DFT results

crystal, symmetry, case, functional, remark, result
isolated system of one neutral nitrogen atom and one neutral bromine atom, -, "zero of energy at infinitely separated atoms, lowest electronic state obtained", scalar-relativistic ωB97M-V, not checked against measurements, potential energy of interaction with the atoms 0.125 Å apart 11491.6 eV; potential energy of interaction with the atoms 0.15 Å apart 8271.2 eV; potential energy of interaction with the atoms 0.2 Å apart 4751.4 eV; potential energy of interaction with the atoms 0.25 Å apart 3046.8 eV; potential energy of interaction with the atoms 0.3 Å apart 2066.6 eV; potential energy of interaction with the atoms 0.35 Å apart 1413.8 eV
amorphous In-Ga-Zn oxide (In:Ga:Zn = 5:1:6), -, "Zn atom (bonded to 4 O; 2.88 Å from the defect) at an O vacancy holding one H (charge -1; as H on metal; the missing O was bonded to 1 In, 1 Ga and 1 Zn; nearest metals Ga at 1.6 Å, In at 2.2 Å, Zn at 2.9 Å, In at 3.3 Å and In at 3.5 Å)", HSE06 on r²SCAN geometries, "such values missed their lab check; a learned potential made the glass; it may ionize in a larger cell; metals trap two of the electrons, and in HSE06 such forms are almost never as stable as charge +1", C_Q(⁶⁷Zn) 42.2 MHz
bare Cu(111), -, "reaction Hf(OtBu)4 → Hf(OtBu)3* + OtBu* (Hf(OtBu)4 = tetrakis(tert-butoxo)hafnium) at a full inhibitor layer of ethanol (bound by EtOH → C2H5O* + ½ H2; 4.7 per nm²), 1.48 nm² cell, gas at 10 Pa", transition-state theory on optB88-vdW//r²SCAN+rVV10, "not checked against measurements; the inhibitors move aside, over an unknown barrier; with estimated vibrations", log10 of the rate constant from the adsorbed state in s⁻¹ at 250 °C -18.1
gaseous Ga(vinyl), -, name: vinylgallium, ωB97M-V//ωB97X-D3(BJ), -, energy change on structural relaxation of the cation after vertical ionization -0.18 eV
[Pt(C₂H₃N₃)(OH)(H₂O)₂]+ (solvent: water), -, "square planar, singlet, ligand bound by 1 ring N, protonated at ring N; ligand, in any protonation state: 1,2,4-triazole", B3LYP-D4/C-PCM with 12 explicit outer waters, -, average Pt–N(ring) bond length 1.997 Å; mean bond length ⟨Pt–OH⟩ 2.010 Å; ⟨r(Pt–OH2)⟩ 2.071 Å; number of H-bonds donated to outer-shell waters 6; number of hydrogen bonds donated to the solute by outer-shell water molecules 4
splitting of surface-bound SiH₄ into adsorbed SiH₃ and one hydrogen adatom on the silicon-terminated (111) face of C54-structure TiSi₂ precovered with 8.8 extra silicon atoms per square nanometer, -, simulation cell of 1.36 nm² in the surface plane, optB88-vdW//rev-vdW-DF2, not checked against measurements, "reaction energy E_rxn, non-interacting separate adsorbates -0.48 eV"
"Si(NH₂)₃-N(SiH₃)₂ + HF reaction in water (Si–N bond breaking, silicon nitride cluster model)", -, "3 added explicit waters, c(etchant) = 1 mol/L, along the associative path", ωB97M-V/SMD//B3LYP-D4, this method missed its lab check, Gibbs free energy of association of the separated reactants into the reactant complex at 25 °C 8.0 kJ mol⁻¹; ΔG of TS1 for Si-F bond formation at 25 °C with respect to the separate reactants 11.2 kJ mol⁻¹; Gibbs energy change from the separated reactants to the first intermediate (adduct) at 25 °C -35.3 kJ mol⁻¹; Gibbs free energy of TS2 (2 H transfers) relative to the separated reactants at 25 °C 6.1 kJ mol⁻¹; ΔG(separated reactants → adduct Int2) at 25 °C 0.6 kJ mol⁻¹; free energy of the Si–O bond-forming transition state TS3 relative to the isolated reactants at 25 °C 23.9 kJ mol⁻¹
gas-phase protolysis MoO2Br2 + HN(CH3)2 → MoO2(N(CH3)2)Br + HBr, -, -, ωB97X-D3(BJ), -, "ΔrS(298 K, 1 bar) -17.9 J/(mol K); ΔZPE_rxn -13.1 kJ mol⁻¹"
Pca21-phase Hf₀.₅Zr₀.₅O₂ with germanium on 3.12% of its cation sites and charge-uncompensated vacancies on 1.56% of its O sites, -, "stress-free, single Zr₁₆Hf₁₅GeO₆₃ special quasirandom structure, collective polarization reversal through the nonpolar tetragonal intermediate", PBEsol, the same calculation in r2SCAN+rVV10 missed its lab check; real films switch at far lower fields, "intrinsic switching field from the maximum slope of the energy path, forward 14.0 MV/cm; intrinsic coercive field from the maximum slope of the switching path, backward 6.6 MV/cm"
gaseous RhCl(PF3), -, name: chloro(trifluorophosphine)rhodium, ωB97X-D3(BJ), a ground state's spin is unsure, Rh–Cl distance 2.282 Å; Rh–P distance 2.204 Å; Cl–Rh–P angle 179 deg
amorphous indium-zinc oxide (1:2 In:Zn), -, "In atom (bonded to 6 O; 3.49 Å from the defect) at an O vacancy (charge 0; the missing O was bonded to 2 In and 2 Zn; nearest metals In at 1.5 Å, Zn at 1.9 Å, In at 2.6 Å, Zn at 3.0 Å and Zn at 3.0 Å)", r²SCAN, "such values missed their lab check, which had only other elements; a learned potential made the glass; the sign means little, as η is near 1", ¹¹⁵In quadrupolar coupling constant C_Q 118 MHz; η (EFG) 0.92
one indium atom on free-standing graphene with a six-atom hole (one ring) whose 6 rim atoms are replaced by nitrogen, -, -, r²SCAN+rVV10, not checked against measurements; leaving the opening costs more, barrier to cross the sheet from its landing position 0.31 eV
gaseous SiH2(nBu), -, name: butyldihydridosilicon, ωB97M-V//ωB97X-D3(BJ), -, contribution of silicon 3p atomic orbitals to the molecular orbital holding the excess electron in the relaxed anion 71 %; contribution of silicon 3s atomic orbitals to the molecular orbital holding the excess electron in the relaxed anion 17 %; contribution of hydrogen 1s atomic orbitals to the molecular orbital holding the excess electron in the relaxed anion 5 %; contribution of carbon 2p atomic orbitals to the molecular orbital holding the excess electron in the relaxed anion 4 %; r_rms of the extra electron's orbital in the relaxed anion 1.9 Å
amorphous InGaZnO4 (cooled at 270 K/ps), -, "O atom (bonded to 2 In, 1 Ga and 1 Zn; 3.82 Å from the defect) at interstitial H (charge -1; as a hydroxyl; nearest metals Ga at 2.5 Å, Ga at 2.6 Å, Zn at 2.6 Å, In at 2.7 Å and Ga at 2.8 Å)", r²SCAN, "not checked against measurements; a learned potential made the glass; it may ionize in a larger cell; metals trap two of the electrons, and in HSE06 such forms are almost never as stable as charge +1; includes a lasting rearrangement of the glass; without the cell's charged background, about 0.2 eV higher per unit of positive charge; with the core hole its sign may differ", "O 1s XPS binding energy shift (initial-state approximation) referenced to the mean of all O sites in the defect-free film 0.57 eV; O 1s binding energy shift without final-state effects, relative to the same atom in the absence of the defect 0.07 eV"
Σ21 (541)[-111] symmetric tilt grain boundary in fcc Rh, -, -, r²SCAN, this method missed its lab check; a lower structure may exist, grain-boundary energy γGB 1.538 J/m2; interface excess volume per area 0.32 Å
amorphous gallium-zinc oxide (5:1 Ga:Zn), -, "Ga atom (bonded to 5 O; 3.08 Å from the defect) at interstitial H (charge -1; as a hydroxyl; nearest metals Ga at 2.3 Å, Zn at 2.8 Å, Ga at 3.0 Å, Ga at 3.1 Å and Ga at 3.1 Å)", HSE06 on r²SCAN geometries, "such values missed their lab check; a learned potential made the glass; metals trap two of the electrons, and in HSE06 such forms are almost never as stable as charge +1", NQCC C_Q for Ga-71 21.2 MHz
methyl-terminated OSG (SiCOH) with Me/Si ≈ 0.67 (Si₂₇C₁₈O₄₅H₅₄ cell), -, "one Kr atom, site of lowest insertion energy in one supercell, nearest atom of the unperturbed glass 2.87 Å from its center, tightest contact Kr–H 2.97 Å", PBE0-D3(BJ) on r²SCAN+rVV10 geometries, not checked against measurements; the glass is a bond-switching model, "solution energy (relative to the free gas, negative if bound) -0.24 eV"
dual cation-doped m-Hf₀.₅Zr₀.₅O₂ (P21/c) with La on 12.5% and Ge on 6.25% of cation sites and charge-compensating vacancies on 3.12% of O sites, -, "σ = 0, single SQS configuration, Hf₁₃Zr₁₃La₄Ge₂O₆₂", HSE06 on r²SCAN+rVV10 geometries, not checked against measurements, "offset of the highest occupied level from that of the polar Pca2_1 phase, aligned at the anions 0.23 eV; anion-aligned conduction band edge, with the polar Pca21 phase's conduction band edge as zero -0.12 eV"
a-Si₃N₄ with 4.3 NH₂/nm² and 4.3 NH/nm², -, "reaction NH2* + FC6H4NH2 → C6H5FN* + NH3, lateral cell area: 1.16 nm²", HSE06-D3(BJ)//r²SCAN+rVV10, r2SCAN+rVV10 missed its lab check on barriers; its edge-sharing tetrahedra may be unusually reactive; one patch of a glass that a learned potential made; the slab has a lower form, TS energy relative to separated reactants 0.83 eV
2H-MoS2, P63/mmc, Mg on Mo's site, r²SCAN+rVV10 with HSE06 band edges, -, zero-phonon energy for hole capture at a centre of charge -2 0.92 eV; reorganization energy for hole capture by the q = -2 defect 0.03 eV; luminescence band width at 300 K for capture of a hole by the defect with charge -2 0.10 eV
a-In–Ga–Zn–O with cation ratio In:Ga:Zn = 2:1:2, -, "Zn atom (bonded to 3 O; to 4 O without the defect; 3.72 Å from the defect) at interstitial H (charge -1; as a hydroxyl; nearest metals Zn at 2.3 Å, Zn at 2.4 Å, In at 2.5 Å, In at 2.7 Å and In at 3.3 Å)", r²SCAN, "not checked against measurements; a learned potential made the glass; metals trap two of the electrons, and in HSE06 such forms are almost never as stable as charge +1; includes a lasting rearrangement of the glass; without the cell's charged background, about 0.2 eV higher per unit of positive charge; with the core hole its sign may differ", "Zn 1s XPS binding energy shift (initial-state approximation) referenced to the mean of all Zn sites in the defect-free film 0.71 eV; Zn 1s binding energy shift without final-state effects, relative to the same atom in the absence of the defect 1.17 eV"
AlN(0001) with 75% F coverage relative to the top-layer Al sites, -, "surface Al atom (bonded to 3 N, and to C of the adsorbate; 1.7 Å below the adsorbate-free surface's top heavy atom) beside reacted AlMe2Cl (split into C2H6Al (on Al and F) and Cl (on Al)), θ = 1.00 nm⁻²", r²SCAN ΔSCF on r²SCAN+rVV10 geometries, "its lab check passed, but had no case like this; the slab has an unscreened polarization field; the slab's own field lowers the top's lines by roughly 0.55 eV against the substrate's; its calibration, in a metal, may not carry over; other products may be lower", "Al 2p3/2 BE (vs. E_vac of the adsorbate-free surface, one-point calibration to experiment) 80.08 eV"
clean ruthenium (0001) surface, -, "reaction Ru(tmm)(CO)3 → C7H5O3Ru* + H* (by C-H scission; Ru(tmm)(CO)3 = tricarbonyl(trimethylenemethane)ruthenium) at a full inhibitor layer of thiophene (bound by thiophene → C4H4S*; 2.5 per nm²), less one molecule per cell,, surface cell area 1.57 nm², p = 10 Pa", transition-state theory on rev-vdW-DF2//r²SCAN+rVV10, "not checked against measurements; from a constrained structure, not a true saddle; the rate leaves out the wait in a deeper state, so may be far too fast; the top may be a constrained point on the way into the layer; with estimated vibrations", "log10 of the net turnover frequency in s⁻¹ at 150 °C, neglecting competing reactions 2.6; log10 of the net turnover frequency in s⁻¹ at 250 °C, neglecting competing reactions 1.9; log10 of the net turnover frequency in s⁻¹ at 350 °C, neglecting competing reactions 1.5"
gas-phase ion-pair dissociation e⁻ + RhBr(CO)₂ → Rh(CO)₂⁺ + Br⁻ + e⁻, -, -, ωB97M-V//ωB97X-D3(BJ), not checked against measurements; a ground state's spin is unsure, thermochemical reaction threshold ΔE(0 K) 7.52 eV
"the first transition state in the aqueous cleavage of the Si-O bond of Si(CH3)-O at a corner of the cage Si4O6, whose other corners bear H (a cluster model of a low-k organosilicate) by F⁻", -, "3 further explicit waters, etchant at 1 mol/L, associative path; at this point: Si-F forms", ωB97M-V/SMD//B3LYP-D4, -, Si(central)–O(leaving) Wiberg index 0.63; net atomic charge of the silicon centre from intrinsic atomic orbitals 1.77 e; IAO atomic charge on the departing O atom -1.02 e; Wiberg index of the developing Si···F bond 0.14
amorphous In-Ga-Zn oxide (In:Ga:Zn = 1:2:1), -, "Ga atom (neighbours O at 1.83, 1.87, 1.99 and 2.12 Å; H at 1.65 Å; nearest metal Zn at 2.72 Å; 1.65 Å from the defect) at interstitial H (charge -1; as H on metal; nearest metals Ga at 1.7 Å, In at 2.1 Å, In at 2.4 Å, Zn at 2.8 Å and In at 3.0 Å)", HSE06 on r²SCAN geometries, such values missed their lab check; a learned potential made the glass; usually not the lowest form at this charge; includes a lasting rearrangement of the glass, NQCC C_Q for Ga-71 -27.7 MHz; η (EFG) 0.38
5-coordinated surface site of GaF₃ (01-12), -, "reaction Ga(hfac)3* → Ga vacancy + Ga(hfac)3(g) at a top Ga atom (originally bonded to 5 F), lateral cell area of 2.01 nm²", RPBE//r²SCAN+rVV10, not checked against measurements; a state may be metastable; crowded by its periodic images, energy required for desorption of the etch product -2.50 eV
orthorhombic Cu1 Ni2 Ti1, #59, "orientation-averaged, single crystal, fully diffuse surfaces, a < b", RPBE + a Boltzmann size-effect model, not checked against measurements; its bulk resistivity comes from a calculation that missed its lab check, square-wire resistivity at 295 K and 5 nm linewidth 47.1 μΩ cm; square-wire resistivity at 295 K and 10 nm linewidth 32.5 μΩ cm; square-wire resistivity at 295 K and 20 nm linewidth 25.1 μΩ cm; square-wire resistivity at 295 K and 50 nm linewidth 20.8 μΩ cm
bare NiAl (110) substrate, -, "O atom (in OH; bonded to H, and to Al and Ni of the surface; donating an H bond to O) of reacted acetic acid (split into C2H3O (on Al and Ni) and OH (on Al and Ni)), θ = 1.08 nm⁻²", r²SCAN+rVV10, other products may be lower, O–H bond length 0.96 Å; length of the O-Al bond to the substrate 1.80 Å; length of the O-Ni bond to the substrate 2.07 Å; H···O hydrogen-bond length (as donor) 2.14 Å; height h above the top non-H atom of the adsorbate-free slab 1.4 Å
isolated system of one neutral lithium atom and one neutral aluminum atom, -, "lab energies for Li on stationary Al, classical scattering off the repulsive wall of the lowest electronic state found", scalar-relativistic r²SCAN, not checked against measurements, nuclear stopping cross section at 126 eV 54.6 eV Å²; nuclear stopping cross section at 377 eV 76.9 eV Å²; nuclear stopping cross section at 1257 eV 82.5 eV Å²; nuclear stopping cross section at 3772 eV 74.6 eV Å²
amorphous Al₂O₃ surface with an OH density of 7.2 nm⁻², -, "reaction MoCl5 → MoCl4* + Cl* at a full inhibitor layer of acetic acid (bound by AcOH + OH* → C2H3O2* + H2O; 5.4 per nm²), surface cell area 1.11 nm², p = 10 Pa", transition-state theory on optB88-vdW//r²SCAN+rVV10, "not checked against measurements; from a constrained structure, not a true saddle; one patch of a glass that a learned potential made; the final products' energy is unknown; the reference layer relaxed to a lower form; the slab has a lower form; with estimated vibrations", "log10 of the net turnover frequency in s⁻¹ at 250 °C, neglecting competing reactions -29.0; log10 of the net turnover frequency in s⁻¹ at 400 °C, neglecting competing reactions -23.1; log10 of the net turnover frequency in s⁻¹ at 550 °C, neglecting competing reactions -19.3"
isolated system of one neutral sodium atom and one neutral bromine atom, -, "zero of energy at infinitely separated atoms, lowest electronic state obtained", scalar-relativistic LDA, not checked against measurements, potential energy of interaction with the atoms 1.8 Å apart -0.586 eV; potential energy of interaction with the atoms 2 Å apart -2.823 eV